DFT results

Y4PN3 (Pm-3m) by PBE → crystallographic density D_x 5.256 g/cc, mean nearest-neighbor separation 2.568 Å, a-axis lattice constant 5.135 Å, avg. distance from N to its 6 NNs 2.568 Å, avg. distance from P to its 6 NNs 2.568 Å
Zn4S3Te (Amm2) by PBEsol → crystallographic density D_x 4.729 g/cc, mean nearest-neighbor separation 2.360 Å, a-axis lattice constant 3.924 Å, length of lattice vector b 7.848 Å, c 11.07 Å, avg. distance from S to its 4 NNs 2.359 Å
La2Pt3AuSn4 (Amm2) by PBEsol → crystallographic density D_x 11.21 g/cc, mean nearest-neighbor separation 2.797 Å, a-axis lattice constant 6.444 Å, length of lattice vector b 6.428 Å, c 10.98 Å, avg. distance from Sn to its 4 NNs 2.687 Å
In2Ga2AsP3 (Pm) by PBE → crystallographic density D_x 4.599 g/cc, mean nearest-neighbor separation 2.447 Å, a-axis lattice constant 6.707 Å, length of lattice vector b 4.080 Å, c 7.086 Å, interaxial angle β in the conventional cell 90.09 °
SnHfGeSiO8 (P2) by PBE → crystallographic density D_x 6.919 g/cc, mean nearest-neighbor separation 1.889 Å, a-axis lattice constant 4.537 Å, length of lattice vector b 5.526 Å, c 5.035 Å, interaxial angle β in the conventional cell 90.80 °
ScBS3 (R-3c) by PBE → crystallographic density D_x 2.593 g/cc, mean nearest-neighbor separation 1.979 Å, a-axis lattice constant 5.975 Å, c 18.88 Å, avg. NN distance (S) 1.821 Å
In2Sc5N7 (C2/m) by PBEsol → crystallographic density D_x 5.686 g/cc, mean nearest-neighbor separation 2.216 Å, a-axis lattice constant 10.53 Å, length of lattice vector b 3.207 Å, c 9.604 Å, interaxial angle β in the conventional cell 95.68 °
HfTiZr2O8 (P1) by PBE → crystallographic density D_x 6.383 g/cc, mean nearest-neighbor separation 1.996 Å, a-axis lattice constant 5.115 Å, length of lattice vector b 5.124 Å, c 5.388 Å, avg. distance from Hf to its 7 NNs 2.180 Å
AlInB4N6 (Cm) by PBE → crystallographic density D_x 3.701 g/cc, mean nearest-neighbor separation 1.545 Å, a-axis lattice constant 6.612 Å, length of lattice vector b 8.124 Å, c 4.722 Å, interaxial angle β in the conventional cell 107.9 °
La2Ru6Si3Ge (P-6m2) by PBEsol → crystallographic density D_x 8.693 g/cc, mean nearest-neighbor separation 2.558 Å, a-axis lattice constant 5.603 Å, c 7.314 Å, avg. distance from Ge to its 6 NNs 2.472 Å, avg. distance from Si to its 6 NNs 2.431 Å
Te4Se5 (P1) by PBE → crystallographic density D_x 5.281 g/cc, mean nearest-neighbor separation 2.586 Å, a-axis lattice constant 7.007 Å, length of lattice vector b 7.066 Å, c 7.109 Å, avg. distance from Te to its 2 NNs 2.639 Å
FeCu3Co4Mn4Ni4 (I4mm) by PBE → crystallographic density D_x 8.404 g/cc, mean nearest-neighbor separation 2.446 Å, a-axis lattice constant 5.766 Å, c 11.14 Å, avg. distance from Fe to its 8 NNs 2.442 Å, avg. distance from Cu to its 8 NNs 2.491 Å
Zr5TiO6 (P-6) by PBE → crystallographic density D_x 6.583 g/cc, mean nearest-neighbor separation 2.176 Å, a-axis lattice constant 5.269 Å, c 6.295 Å, avg. distance from Ti to its 3 NNs 2.206 Å, avg. distance from Zr to its 3 NNs 2.211 Å
CaWO4 (I4_1/a) by PBE → crystallographic density D_x 5.875 g/cc, mean nearest-neighbor separation 1.919 Å, a-axis lattice constant 5.315 Å, c 11.52 Å, avg. distance from W to its 4 NNs 1.809 Å; vs experiment: density = 6 g/cm³ (scheelite, approximate), a = 5.243, c = 11.376 Å (scheelite, single crystal, single-crystal X-ray diffraction)
SnSi2Ge (Fmm2) by PBEsol → crystallographic density D_x 4.066 g/cc, mean nearest-neighbor separation 2.445 Å, a-axis lattice constant 4.040 Å, length of lattice vector b 9.685 Å, c 10.34 Å, avg. distance from Si to its 4 NNs 2.452 Å
Bi2Sb2Se3S3 (Pm) by PBE+D3(BJ) → crystallographic density D_x 6.387 g/cc, mean nearest-neighbor separation 2.779 Å, a-axis lattice constant 6.962 Å, length of lattice vector b 4.013 Å, c 9.546 Å, interaxial angle β in the conventional cell 104.2 °